{"compound": "amorphous Si73Mg27 oxynitride with 23% N", "method": "r2SCAN+rVV10", "remark": "a learned potential made the glass", "mass density (ρ) [g/cm^3]": 2.677, "modulus of elasticity in tension [GPa]": 111.274, "average cation CN": 4.153, "average distance between bonded atoms [Å]": 1.781, "formation energy [eV/atom]": -2.481}